* Ta₃Ge₄Si₂ [C222, no. 21], +2% axial strain in the [001] direction: PET-MAD-S 1.6 (machine-learned potential) total energy per atom referenced to zero strain 5.991 meV/atom, uniaxial stress σ (positive in tension) 6.143 GPa
* KLaZr₂O₆ [Pmm2, no. 25]: PBEsol calculated density 5.407 g/cc, average nearest-neighbor distance 2.177 Å, a-axis length 4.091 Å, lattice parameter b 8.295 Å, c 4.131 Å, average distance from the Zr site to its 6 nearest neighbors 2.078 Å
* ordered W₀.₅Mo₀.₅O₃, two-dimensional crystal: PBEsol a-axis length 3.706 Å, lattice parameter b 3.804 Å, average nearest-neighbor distance 1.779 Å, thickness t measured between outermost atomic centres 6.331 Å, min. W–1NN distance 1.697 Å, largest W–ligand distance in the first coordination shell 1.997 Å
* ordered NaTa₀.₅Nb₀.₅O₃ [R3̄, no. 148]: PBEsol (remark: without LO-TO splitting) highest-frequency Γ mode without LO–TO splitting 924 cm-1
* zinc-blende SiC, +1.5% biaxial strain in (001), no Poisson relaxation: PBEsol+D3 effective mass of electrons 0.30 m0; vs experiment: unstrained SiC (cubic, F-43m): electron mass 0.345 m_e (average mass at X valley)
* RuCo₃NiSi₁₀ [Cm, no. 8], at 4 gigapascals: r2SCAN+rVV10 (remark: doubtful: the cells may differ in a second way, such as a distortion that only some of them made, so their differences needn't come from the stated change) density of electronic states g(E) within roughly 0.4 eV on either side of the Fermi level 0.263 states/eV per atom
* Mg₂Cd₄Se₃Te₃ [P3m1, no. 156]: PBEsol formation energy from the elements -0.63 eV/atom
* CoS₂ [Pa3̄, no. 205], at 1.5 gigapascals: PBEsol a-axis length 5.377 Å, calculated density 5.257 g/cc, average nearest-neighbor distance 2.207 Å, min. Co–1NN distance 2.242 Å, largest Co–ligand distance in the first coordination shell 2.242 Å, ΔV/V_0 -1.115 %; vs experiment: CoS2 (Pa-3) at ambient pressure: density 4.8213 g/cm³ (300 K); CoS2 (cP12, Pa-3) at ambient pressure: a = 5.53 Å